First-principles data

With DFT (PBEsol), we obtain for ZrTiNi (space group P4/nmm, No. 129) (remark: without LO-TO splitting) a maximum zone-center phonon frequency (no LO-TO splitting) of 297 cm^-1.

With DFT (PBEsol), we obtain for FeCo2AlC (space group P4/mmm) (-1% biaxial strain in the (100) plane) (remark: without LO-TO splitting) a maximum zone-center phonon frequency (no LO-TO splitting) of 739 cm^-1.

Calculations on CaCoS2O8 (space group C2/m, No. 12) with DFT (PBEsol) (remark: without LO-TO splitting) yield a maximum zone-center phonon frequency (no LO-TO splitting) of 1195 cm^-1.

With DFT (PBEsol), we obtain for AlB2N3 (space group I-4m2, No. 119) (at 3 GPa) (remark: without LO-TO splitting) a maximum zone-center phonon frequency (no LO-TO splitting) of 1115 cm^-1.

Calculations on ScZnGaAl (space group Pmmm, No. 47) with HISS (remark: without LO-TO splitting) yield a maximum zone-center phonon frequency (no LO-TO splitting) of 329 cm^-1.

With r2SCAN meta-GGA, we obtain for Mg2CdZn2S5 (space group I-4m2, No. 119) (-1.5% biaxial strain in the (001) plane) (remark: without LO-TO splitting) a maximum zone-center phonon frequency (no LO-TO splitting) of 427 cm^-1.

Calculations on Cd2ZnTe3 (space group P3m1, No. 156) with DFT (PBEsol) (remark: without LO-TO splitting) yield a maximum zone-center phonon frequency (no LO-TO splitting) of 180 cm^-1.

With MACE-MPA-0 (machine-learned potential), we obtain for BaPtN (space group P4_2/mmc, No. 131) (remark: without LO-TO splitting) a maximum zone-center phonon frequency (no LO-TO splitting) of 686 cm^-1.

With r2SCAN meta-GGA, we obtain for Mg2Zn2Se3Te (space group C2, No. 5) (remark: without LO-TO splitting) a maximum zone-center phonon frequency (no LO-TO splitting) of 291 cm^-1.

With vdW-DF-cx, we obtain for AlPd3 (space group Pm-3m) (remark: without LO-TO splitting) a maximum zone-center phonon frequency (no LO-TO splitting) of 241 cm^-1.

With DFT (PBEsol), we obtain for Ge5SSe2Te2 (space group R3m, No. 160) (+1% biaxial strain in the (0001) plane) (remark: without LO-TO splitting) a maximum zone-center phonon frequency (no LO-TO splitting) of 223 cm^-1.

Calculations on CsBr2 (space group C2/m, No. 12) with r2SCAN meta-GGA (remark: without LO-TO splitting) yield a maximum zone-center phonon frequency (no LO-TO splitting) of 217 cm^-1.